DFT results

We ran r²SCAN+rVV10 on Rb2CeBiSe4 (P2/m) and found that its net magnetization is 0.00 Bohr magnetons per atom.